Calculated properties

Crystal; Symmetry; System; Theory; Remark; Result
monoclinic gallia; -; Si incorporated on the Ga sublattice paired with Li incorporated on the Ga sublattice, q = -1, 4-fold and 6-fold coordinated Ga sites, host Ga–O bond lengths 1.84–1.87 Å and 1.94–2.07 Å, respectively; r2SCAN; such values missed their lab check, which had only other elements; "initial-state Ga 2p BE shift vs. pristine bulk (one atom at 2.7 Å from the defect center, lower-valued of 2 distinct environments there) -0.50 eV; initial-state Ga 2p core-level binding energy shift relative to the pristine crystal for an atom 2.7 Å from the defect center (higher value of 2 inequivalent site types at that distance) -0.21 eV; initial-state Ga 2p core-level shift (CLS, binding-energy scale) from the perfect lattice for one atom in the shell 4.0 Å from the defect center, ranked 3rd of the shell's 3 site classes by decreasing value -0.72 eV; initial-state ΔEB(Ga 2p) w.r.t. perfect crystal (one atom at r = 4.0 Å from defect center, 2nd highest value of 3 site types at this r) -0.63 eV; gallium 2p initial-state core-level shift (CLS) in binding energy with respect to the pristine crystal, for the one atom with the highest value among 3 inequivalent types 4.0 Å from the center of the defect 0.06 eV; initial-state ΔBE(Ga 2p) vs. defect-free crystal (single atom at r = 4.5 Å from defect center) -0.65 eV"
zinc-blende GaP; F-43m; vacancy of P next to interstitial H, charge +2; r2SCAN; "such values missed their lab check, which had only other elements; one k-point can split like atoms by about 0.3 eV"; "initial-state ΔBE(Ga 2p) vs. defect-free crystal (single atom at r = 2.0 Å from defect center) 0.41 eV; Ga 2p ΔBE (initial state, defective minus perfect crystal, 3-atom average at 2.9 Å from the defect center) 1.30 eV; P 2p ΔBE (initial state, defective minus perfect crystal, 3-atom average at 3.6 Å from the defect center) 0.44 eV; P 2p ΔBE (initial state, defective minus perfect crystal, 5-atom average at 3.9 Å from the defect center) 0.70 eV; P 2p ΔBE (initial state, defective minus perfect crystal, 3-atom average at 4.1 Å from the defect center) 0.76 eV"
zinc-blende gallium(III) arsenide; F-43m; Te incorporated on the As sublattice, defect charge of +1; r2SCAN; "such values missed their lab check, which had only other elements; one k-point can split like atoms by about 0.3 eV"; Ga 2p ΔBE (initial state, defective minus perfect crystal, 4-atom average at 2.7 Å from the defect center) 0.46 eV
wurtzite GaN; P63mc; Ca on Ga's site next to S on N's site, charge 0; r2SCAN; such values missed their lab check, which had only other elements; "Ga 2p ΔBE (initial state, defective minus perfect crystal, 3-atom average at 2.9 Å from the defect center) 0.48 eV; Ga 2p ΔBE (initial state, defective minus perfect crystal, 3-atom average at 3.9 Å from the defect center) -0.06 eV; initial-state ΔBE(Ga 2p) vs. defect-free crystal (single atom at r = 4.5 Å from defect center) 0.21 eV"